crystal  space group  case  functional  remark  result
hexagonal boron nitride  -  N-site C neighboring a B vacancy defect, at the measured lattice, charge -1, spin 1/2, about C1 symmetry, nucleus: N with 3 B at 1.44 to 1.47 Å, 2.79 Å from the atom with the most spin  DD-PBE0 on HSE06 geometries  a lower, rearranged state exists  a_iso(¹⁴N) 0.69 MHz; nitrogen-14 anisotropic hyperfine parameter (A∥ − a)/2 1.52 MHz; ¹⁴N quadrupole coupling constant e²qQ/h -0.58 MHz; Voronoi atomic spin population ρ 0.027 electrons
gallium antimonide (GaSb)  F-43m  silicon on the gallium sublattice at the Ga-core 90° Shockley partial dislocation, Burgers vector 1/6⟨112⟩, line along ⟨110⟩, glide plane (111), core structure: glide set, with the double-period reconstruction, one defect per 17.3 Å of line  r2SCAN meta-GGA  -  distance between silicon and its closest atom in the bulk, charge +1 2.63 Å; Löwdin partial charge of Si in the bulk for the +1 charge state 0.02 e